{"compound": "Ti2Ag2InGa", "space_group": "P-6m2", "method": "HSE06", "density of states within about 0.2 eV of the Fermi energy [states/eV per atom]": 0.522}